Simulation summary

* amorphous In-Ga mixed oxide with a molar In-to-Ga ratio of 3:1, In atom (neighbours O at 2.15, 2.18, 2.23, 2.24, 2.27 and 2.36 Å; nearest metal Ga at 3.22 Å; 2.99 Å from the defect) at interstitial H (charge +1; as a hydroxyl; nearest metals In at 2.6 Å, In at 2.7 Å, In at 2.8 Å, In at 2.9 Å and In at 3.0 Å): LAK on r2SCAN geometries (remark: such values missed their lab check, which had only other elements; a learned potential made the glass; includes a lasting rearrangement of the glass) quadrupole coupling C_Q of ¹¹⁵In 211 MHz, field-gradient asymmetry η 0.28
* amorphous In-Ga-Zn-O (In:Ga:Zn = 2:1:2), O atom (bonded to 2 In and 1 Ga; 3.17 Å from the defect) at an O vacancy (charge +2; the missing O was bonded to 1 In and 3 Zn; nearest metals Zn at 1.8 Å, Zn at 2.7 Å, In at 3.1 Å, Zn at 3.5 Å and Ga at 3.6 Å): LAK on r2SCAN geometries (remark: such values missed their lab check; a learned potential made the glass; includes a lasting rearrangement of the glass) quadrupole coupling C_Q of ¹⁷O 3.81 MHz
* 4H-SiC (P63mc), C on Si's site next to C on Si's site, 4H polytype, charge +2, C1 symmetry, atom: the defect's C with the shorter distance to its nearest C, with 4 C as neighbours: r²SCAN (remark: the structure may be metastable in r2SCAN; the structure changed as it relaxed; further local modes may be missing) on-site force constant (stiffest axis, with all other atoms held) 33.4 eV/Å², on-site force constant (middle axis, with all other atoms held) 23.4 eV/Å², on-site force constant (softest axis, with all other atoms held) 9.89 eV/Å²
* gas-phase dissociative ionization e⁻ + Se(NH2)(NEtMe) → Se(NH2)⁺ + NEtMe + 2 e⁻: B2GP-PLYP-D3(BJ)//ωB97X-D3(BJ) (remark: not checked against measurements) thermochemical threshold energy at 0 K 10.47 eV
* Mo(110) surface with a 1/2 ML (2×1) oxygen overlayer in threefold sites, reacted SiH2Cl2 (split into ClH2Si (on O) and Cl (on Mo)), surface coverage 0.89 nm⁻²: r2SCAN on r2SCAN+rVV10 geometries (remark: other products may be lower) work function with the adsorbate 4.71 eV
* α-Al2O3(0001) (hydroxylated, 15.3 μ-OH/nm²), ordered monolayer of the aminosilane C8H21NSi (O-H* + R-SiMe2(NMe2) → O-SiMe2R* + HNMe2, R = butyl), molecules packed at 2.04 per nm², 2 to a cell: r2SCAN+rVV10 on rev-vdW-DF2 geometries (remark: not checked against measurements) reaction energy per molecule (from the uncoated surface and the gas, negative if favourable) -0.68 eV
* WOI(ads) → WO(ads) + I(ads) on the W(110) surface: rev-vdW-DF2 (remark: this method puts whole depositions too far uphill) reaction energy (each species adsorbed separately) 0.29 eV
* formation of dissolved [Ba(C6H4O2)(H2O)8] from [Ba(H2O)9]²⁺ and C6H4O2²⁻ in water with release of H2O, ligand, in any protonation state: catecholate: LC-ωPBE-D3(BJ)/SMD//B3LYP-D4 with no outer waters (remark: the same calculation in ωB97M-V/SMD missed its lab check; the method's mean absolute error on like measurements is 8.8 log units) log10 of the binding constant at 25 °C 11.4
* orthorhombic YF3 (Pnma), Sn on Y's site, with the pure elements as reservoirs: r2SCAN with HSE06 band edges (remark: not checked against measurements) formation energy with Fermi level in mid gap 8.51 eV, most stable charge with Fermi level in mid gap -1 e
* near-interfacial V_O center in the Al2O3 (amorphous)/β-Ga2O3(-201) stack, 1.4 Å into the amorphous Al2O3 from interface 1, total charge 0, reaction: the O vacancy + H2 → 2 H on its cations: r2SCAN+rVV10 (remark: one path at one site in one model; not checked against measurements) energy of the final state relative to the neutral site alone and H2 in the gas -0.70 eV
* InGaZnO4 (amorphous, low density, 4.75 g/cm³), O atom (neighbours Ga at 1.82 Å (which has 4 O), Zn at 1.95 Å (4 O), In at 2.02 Å (6 O), In at 2.61 Å (6 O); 3.82 Å from the defect) at an O vacancy (charge +2; the missing O was bonded to 1 In, 1 Ga and 1 Zn; nearest metals Zn at 2.3 Å, In at 3.3 Å, Ga at 3.3 Å and In at 3.6 Å): r²SCAN (remark: such values missed their lab check; a learned potential made the glass; the sign means little, as η is near 1) quadrupole coupling C_Q of ¹⁷O 3.88 MHz, field-gradient asymmetry η 0.94
* clean (111) surface of platinum, full inhibitor layer of butylphosphonic acid (bound by BuPO3H2 → PC4H10O3* + ½ H2), 1.67 nm² periodic slab, molecular surface concentration 4.8 nm⁻²: rev-vdW-DF2//r2SCAN+rVV10 (remark: r2SCAN+rVV10 missed its lab check on layers' densities and losses; the full layer is bonded otherwise than a lone molecule) mean reaction energy per molecule -0.99 eV, reaction energy of putting back the most weakly held molecule -1.38 eV
* amorphous In-Ga-Zn-O (In:Ga:Zn = 1:1:2), Zn atom (neighbours O at 1.89, 2.04 and 2.09 Å; nearest metal Zn at 2.56 Å; 2.07 Å from the defect) at an O vacancy (charge +1; the missing O was bonded to 1 In, 1 Ga and 2 Zn; nearest metals Zn at 1.8 Å, Zn at 2.1 Å, In at 2.1 Å, Ga at 2.4 Å and Zn at 3.5 Å): LAK on r2SCAN geometries (remark: a learned potential made the glass; it may ionize in a larger cell; this form is never the stable one in HSE06) net s spin on the atom (in its PAW sphere) 0.047 electrons, net p spin on the atom (in its PAW sphere) 0.052 electrons, net d spin on the atom (in its PAW sphere) 0.010 electrons
* pristine iridium (111) substrate, Cl atom (bonded to 3 Ir of the surface) of reacted WCl6 (split into Cl5W (on Ir) and Cl (on Ir)), surface coverage 0.98 nm⁻²: RPBE ΔSCF on r2SCAN+rVV10 geometries (remark: not checked against measurements; other products may be lower) core-level Cl 2p3/2 binding-energy shift (relative to Cl bonded to W in gaseous WCl6, after adding the adsorbate-free surface's work function) -1.50 eV
* gas-phase ion-pair formation e⁻ + ZnMe(SiMe3) → Zn(SiMe3)⁺ + CH3⁻ + e⁻: B2GP-PLYP-D3(BJ)//ωB97X-D3(BJ) (remark: not checked against measurements) thermochemical threshold energy at 0 K 8.80 eV
* amorphous SiO2 with 4.1×10¹⁴ OH/cm², reaction CCTBA → Co2(CO)5(C6H10)* + CO (CCTBA = dicobalt hexacarbonyl tert-butylacetylene), supercell area 1.45 nm², p_gas = 10 Pa: transition-state theory on optB88-vdW//r2SCAN+rVV10 (remark: r2SCAN+rVV10 missed its lab check on sticking probabilities; a lower path may exist; one patch of a glass that a learned potential made; the saddle may be that of another motion; the slab has a lower form) log10 of the net rate per site in s⁻¹, ignoring competing reactions (150 °C) -5.5, log10 of the net rate per site in s⁻¹, ignoring competing reactions (250 °C) -4.5, log10 of the net rate per site in s⁻¹, ignoring competing reactions (350 °C) -3.8, log10 of the net rate per site in s⁻¹, ignoring competing reactions (450 °C) -3.3